Calculated properties

Calculations on Pb<sub>3</sub>Mg<sub>3</sub>SSe<sub>5</sub> (P3m1, no. 156) with PET-OMat-S (machine-learned potential) (remark: without LO-TO splitting) yield a highest Γ-point phonon frequency of 294 1/cm.
With PBEsol, we obtain for Ca2IrO4 (I4/mmm) (remark: without LO-TO splitting) a highest Γ-point phonon frequency of 776 1/cm.